| formula | case | method | remark | log10 of the rate constant of the reaction from the adsorbed state in s⁻¹ (250 °C) |
|---|---|---|---|---|
| β-Si3N4(0001) with mixed OH/NH termination (6.0 and 6.0 groups per nm², respectively) | reaction Ru(acac)2(CO)2 → Ru(acac)2(CO)* + CO (Ru(acac)2(CO)2 = bis(acetylacetonato)dicarbonylruthenium), A = 1.50 nm², P = 10 Pa | transition-state theory on rev-vdW-DF2//r2SCAN+rVV10 | this method missed its lab check on sticking probabilities; a lower path may exist; the saddle may be that of another motion; the slab has a lower form; with estimated vibrations | -6.6 |